DFT results

InCuSc2O4 (P-6m2) was studied in MACE-MPA-0 (machine-learned potential) (remark: without LO-TO splitting), where its highest-frequency Γ mode without LO–TO splitting equals 697 1/cm.
Within PBEsol, HfRuRhIn (P-43m) (+1.5% biaxial strain in the (111) plane) is found to have an atomic volume of 16.5 Å3/atom.
Ti3VN4 (#65) (-1.5% isotropic strain within the (001) plane) was studied in rMS-RPBEl, where its D(E) averaged from about 0.2 eV below to about 0.2 eV above EF equals 0.463 states/eV per atom, its energy relative to the unstrained structure equals 8.881 meV atom⁻¹ and its average in-plane stress (tensile positive) equals -9.193 GPa.
Within r2SCAN, CsInSnF6 (#149) (remark: doubtful) is found to have a direction-averaged hole mass mh (harmonic mean) of 3.662 m₀.
Within LDA, Na3PTe4 (#31) (remark: doubtful: it includes the strain energy of another functional's geometry) is found to have a heat of formation of -0.42 eV atom⁻¹.
PSF3 (Pmn21) (at 8 GPa) was studied in HSE06+D3, where its theoretical band gap Eg equals 6.19 eV.
Within PBEsol, Sc4AlSiNO8 (#14) (remark: doubtful) is found to have a CBM effective mass of 5.67 m₀.
MoAg7 (#139) was studied in MACE-MPA-0 (machine-learned potential) (remark: not the ground state), where its Debye temperature derived from elastic moduli equals 223.3 K.
Ge5SSe4 (#87) was studied in PET-OMat-S (machine-learned potential) (remark: without LO-TO splitting), where its highest-frequency Γ mode without LO–TO splitting equals 160 1/cm.
Within rev-vdW-DF2, C10H8Br2Cl2Bi2Pt (#2) (remark: doubtful: it includes the strain energy of another functional's geometry) is found to have a heat of formation of 0.13 eV atom⁻¹.
Mg2RuH6 (Fm-3m) (-1% uniaxial strain along [111]) was studied in MACE-MPA-0 (machine-learned potential), where its energy relative to the unstrained structure equals 0.378 meV atom⁻¹ and its σ (uniaxial, tension positive) equals -1.480 GPa.
SiC2N4 (Pn-3m) (+1.2% biaxial strain in the (111) plane) was studied in evGW@r²SCAN (remark: doubtful: the step to a band edge, which was taken from another method's bands, may not hold here), where its theoretical band gap Eg equals 7.12 eV.